amorphous indium-zinc oxide (5:1 In:Zn), In atom (neighbours O at 2.14, 2.15, 2.16 and 2.26 Å; H at 1.79 Å; nearest metal Zn at 3.04 Å; 1.79 Å from the defect) at an O vacancy holding one H (charge +1; as H on metal; the missing O was bonded to 4 In; nearest metals In at 2.0 Å, In at 2.4 Å, In at 2.4 Å, In at 2.9 Å and In at 3.4 Å) by DFT-r2SCAN (remark: such values missed their lab check, which had only other elements; a learned potential made the glass) -> ¹¹⁵In nuclear quadrupole coupling constant (C_Q) -318 MHz, electric field gradient asymmetry parameter 0.66